DFT results

[transition-state theory on r²SCAN+rVV10 (no better than guessing on published processes)] uncovered W(110) vs. NH2/NH-terminated amorphous Si3N4 (4.3 and 4.3 per nm² respectively), initial uptake of HfCl4 after the inhibitor 1,2,4-triazole (100 Pa; a full layer wherever it stays), precursor partial pressure 10 Pa (remark: this method missed its lab check on sticking probabilities; first steps on ideal surfaces, not a film's selectivity; one patch of a glass that a learned potential made; the slab has a lower form; this approach missed its lab check on selectivity; uptake on Si3N4 may be too high; uptake on W(110) may be too high): log10 of the uptake selectivity for W(110) over Si3N4 (ratio of rates) at 150 °C = 0.0, log10 of the uptake selectivity for W(110) over Si3N4 (ratio of rates) at 250 °C = 0.0